{"compound": "Ru4Rh2CoNiAl8", "space_group": "Cmmm", "method": "GGA-PBE", "remark": "doubtful: it includes the strain energy of another functional's geometry", "ΔH_mix relative to Ru₂RhNiAl₄ (Cmmm) and Ru₂RhCoAl₄ (Cmmm) [meV per atom]": 0.994}